Computed values

1. SrCu₃Si₄O₁₂ [Im3̄, no. 204]: B3PW91 magnetization M 0.15 Bohr magnetons per atom
2. Hf2S [P63/mmc], -1.6% uniaxial strain along [1-100]: HSE12s+SOC (remark: doubtful) DOS within ~0.2 eV of EF 0.383 states/eV per atom
3. PtAg3 [Pm-3m]: DFT (PBEsol) minimum optical phonon frequency ω_min at the Γ point (imaginary modes negative) 117.8 cm^-1
4. Ba₂HfZrSb₄ [P2/m, no. 10]: SCAN+rVV10 DOS within ~0.2 eV of EF 0.189 states/eV per atom
5. Ba₃Fe₂O₅ [Immm, no. 71]: CHGNet 0.3.0 (machine-learned potential) minimum optical phonon frequency ω_min at the Γ point (imaginary modes negative) -30.02 cm^-1
6. MnPd₈ [I4/mmm, no. 139]: DFT (PBEsol) elastic stiffness constant C33 236.8 GPa, elastic stiffness constant C44 96.72 GPa, Hill-averaged Poisson ratio 0.349, longitudinal sound speed in the polycrystalline material 4.899 km s⁻¹, polycrystalline shear wave velocity 2.359 km s⁻¹, Debye temperature from elastic constants 324.2 K
7. Co₂Cu₃In₅ [P3m1, no. 156], under 16 GPa pressure: DFT (PBEsol) (remark: doubtful: the run may have ended in a false, metastable or unconverged electronic or spin state) magnetization M 0.08 Bohr magnetons per atom
8. CsScSe₂ [Immm, no. 71], under 8 GPa pressure: DFT (PBEsol) volume 27.1 Å3/atom